Q: What does r2SCAN give for AsORuSm [P4/nmm]?
A: The CIELAB lightness L* is 73, the CIELAB a* (+ red, − green) is -3, the colour coordinate b* is 7 and the CIELAB chroma C* is 7.

Task: estimate the r2SCAN result for NiPrSi<sub>2</sub> [Cmcm].
Answer: CIELAB lightness L* 75, CIELAB a* (+ red, − green) 2, colour coordinate b* 2 and CIELAB chroma C* 3

Q: What does r2SCAN give for La<sub>2</sub>Pd<sub>2</sub>Zn<sub>15</sub> [R-3m]?
A: The CIELAB lightness L* is 84, the CIELAB a* (+ red, − green) is -2, the colour coordinate b* is 3 and the CIELAB chroma C* is 4.

Task: estimate the r2SCAN result for Y3AgAu2In3 [P-62m].
Answer: CIELAB lightness L* 78, CIELAB a* (+ red, − green) 6, colour coordinate b* 5 and CIELAB chroma C* 8

Task: estimate the r2SCAN+U result for AsNiO<sub>2</sub> [R-3m].
Answer: CIELAB lightness L* 75, CIELAB a* (+ red, − green) 0.00, colour coordinate b* 10 and CIELAB chroma C* 10

Q: What does r2SCAN give for BaSrAl4 [Imm2]?
A: The CIELAB lightness L* is 82, the CIELAB a* (+ red, − green) is -1, the colour coordinate b* is -2 and the CIELAB chroma C* is 2.

Q: What does r2SCAN give for PdPtY<sub>2</sub> [Pmc2<sub>1</sub>]?
A: The CIELAB lightness L* is 73, the CIELAB a* (+ red, − green) is 4, the colour coordinate b* is -1 and the CIELAB chroma C* is 4.

Task: estimate the r2SCAN result for ordered Ba<sub>0.25</sub>Sr<sub>0.5</sub>Ca<sub>0.25</sub>In [R-3m].
Answer: CIELAB lightness L* 83, CIELAB a* (+ red, − green) 4, colour coordinate b* 0.00 and CIELAB chroma C* 4

Task: estimate the r2SCAN result for ZrZnIn [C2/m].
Answer: CIELAB lightness L* 73, CIELAB a* (+ red, − green) 0.00, colour coordinate b* 2 and CIELAB chroma C* 2

Q: What does r2SCAN+rVV10 give for AgBr<sub>4</sub>I<sub>2</sub> [P1]?
A: The CIELAB lightness L* is 60, the CIELAB a* (+ red, − green) is 1, the colour coordinate b* is 2 and the CIELAB chroma C* is 2.

Q: What does r2SCAN give for AgAu4Zn15 [P4/mmm]?
A: The CIELAB lightness L* is 93, the CIELAB a* (+ red, − green) is 0.00, the colour coordinate b* is 3 and the CIELAB chroma C* is 3.

Q: What does r2SCAN give for GeRu<sub>4</sub>Ta<sub>3</sub> [Pmmm]?
A: The CIELAB lightness L* is 79, the CIELAB a* (+ red, − green) is -1, the colour coordinate b* is -1 and the CIELAB chroma C* is 2.